Simulation summary

1. Fe2GeO5 (I41/amd, no. 141): r²SCAN+U magnetic moment 0.00 μB per atom
2. ReHfBa2N5 (I4/mmm, no. 139): PET-MAD, harmonic, on a structure that the potential relaxed and DFT didn't lowest zone-center optical phonon frequency (MLIP, imaginary shown as negative) 60 cm-1, highest zone-centre mode wavenumber from an ML force field neglecting LO/TO splitting 917 cm-1, phonon ω_min over cell-doubling q (ML potential, < 0 if imaginary) 48 cm-1, frequency of the most unstable phonon mode with a machine-learned interatomic potential (negative, or 0 if all modes are stable) 0 cm-1, highest phonon frequency from a machine-learned interatomic potential 925 cm-1, average vibrational frequency calculated with a machine-learned force field 322 cm-1